DFT results

With DFT-HSE06, we obtain for the (0 0 1) surface of Ti2TaGe6 [C222, orthorhombic] (film thickness 13.5 Å) (remark: doubtful: it includes the strain energy of another functional's geometry) a surface energy σ of 1.8 J m⁻².
With DFT-HSE06, we obtain for the (0 0 1) surface of CaPd4P2 [P42/mnm, tetragonal] (film thickness 3.7 Å) (remark: doubtful: it includes the strain energy of another functional's geometry) a surface energy σ of 1.1 J m⁻².
Calculations on the (1 0 0) surface of Cs2TlVSe4 [I-42m, tetragonal] (film thickness 12.7 Å) with DFT-PBEsol yield a surface energy σ of 0.2 J m⁻².
With DFT-r2SCAN, we obtain for the (110) surface of Fe2CoPt2Ni [P4mm] (5.6 Å film) a surface energy σ of 2.2 J m⁻².
With WC, we obtain for the (1 0 0) surface of TiFePt2 [I4/mmm, tetragonal] (film thickness 3.8 Å) (remark: doubtful: it includes the strain energy of another functional's geometry) a surface energy σ of 2.7 J m⁻².
With BLYP, we obtain for the (1 0 0) surface of La2NBi [P4/nmm, tetragonal] (film thickness 11.9 Å) (remark: doubtful: it includes the strain energy of another functional's geometry) a surface energy σ of 0.7 J m⁻².
Calculations on the (11-20) surface of CaPtAs [P-6m2, hexagonal] (film thickness 4.2 Å) with DFT (LDA) (remark: doubtful: it includes the strain energy of another functional's geometry) yield a surface energy σ of 1.0 J m⁻².
Calculations on the (10-10) surface of YCuZn [P-62m, hexagonal] (film thickness 6.1 Å) with DFT-PBEsol yield a surface energy σ of 1.6 J m⁻².